Simulation summary

Calculations on an O atom (bonded to 1 In, 1 Ga and 2 Zn; 3.05 Å from the defect) at interstitial H (charge -1; as H on metal; nearest metals Zn at 1.6 Å, Zn at 1.8 Å, Ga at 2.6 Å, Zn at 2.7 Å and In at 3.2 Å) in InGaZnO$_4$ (amorphous) with DFT-r2SCAN (remark: such values missed their lab check; a learned potential made the glass; usually not the lowest form at this charge) yield an electric quadrupole coupling constant C_Q of the O-17 nucleus of 2.82 MHz and a quadrupolar asymmetry of 0.49.